Calculated properties

Calculations on a surface Ti atom (bonded to 5 N, and to Se of the adsorbate; 0.1 Å below the adsorbate-free surface's top heavy atom) beside intact adsorbed H2Se on clean (100) surface of TiN (coverage 0.86 per nm²) with PBEsol ΔSCF on r²SCAN+rVV10 geometries (remark: its lab check passed, but had no case like this; its calibration, in a metal, may not carry over) yield a Ti 2p3/2 core-level binding energy relative to EF (calibrated against one experimental peak) of 454.79 eV.
With RPBE ΔSCF on r²SCAN+rVV10 geometries, we obtain for a surface Ti atom (bonded to 10 Si, and to C of the adsorbate; 2.1 Å below the adsorbate-free surface's top heavy atom) beside reacted CF (split into C (on Si and Ti) and F (on Ti)) on clean C54-TiSi2(001) (coverage 0.64 per nm²) (remark: its lab check passed, but had no case like this; the thin slab distorts; the surface is metastable, as it has a lower form; its calibration, in a metal, may not carry over; other products may be lower) a Ti 2p3/2 core-level binding energy relative to EF (calibrated against one experimental peak) of 453.72 eV.
With HSE06 ΔSCF on r²SCAN+rVV10 geometries, we obtain for a Ti atom (bonded to 4 Br, and to O of the surface) of intact adsorbed TiBr4 on Si(100)-(2×1):H,OH with one of each on every dimer and all OH along the same edge of the row (coverage 0.85 per nm²) (remark: its lab check passed, but had no case like this; the surface is metastable, as it has a lower form; its calibration, in a metal, may not carry over; less sure, as electrons probably drifted into a level that the hole pulls down; less sure for a transition metal in a compound) an EB(Ti 2p3/2) (adsorbate-free surface E_vac = 0, calibrated to one experimental line) of 461.52 eV.
Calculations on a surface Ti atom (bonded to 5 O, and to O of the adsorbate; 1.0 Å below the adsorbate-free surface's top heavy atom) beside the adsorbed product of the step H2O → OH* + H* (H2O dissociates at a bond to H) on bare rutile TiO2(110) (coverage 0.87 per nm²) with r²SCAN ΔSCF on r²SCAN+rVV10 geometries (remark: its calibration, in a metal, may not carry over; the product may have lower forms; less sure, as electrons probably drifted into a level that the hole pulls down; less sure for a transition metal in a compound) yield an EB(Ti 2p3/2) (adsorbate-free surface E_vac = 0, calibrated to one experimental line) of 464.05 eV.
With PBEsol ΔSCF on r²SCAN+rVV10 geometries, we obtain for a Ti atom (in C4H12N2Ti; bonded to 2 N, and to 4 Cu of the surface) of the adsorbed product of the step Ti(NMe2)3* → Ti(NMe2)2* + NMe2* (earlier: Ti(NMe2)4 dissociates at its bond to NMe2) on adsorbate-free Cu(111) (coverage 1.14 per nm²) (remark: its lab check passed, but had no case like this; its calibration, in a metal, may not carry over; the product may have lower forms; less sure for a transition metal in a compound) a Ti 2p3/2 core-level binding energy relative to EF (calibrated against one experimental peak) of 454.72 eV.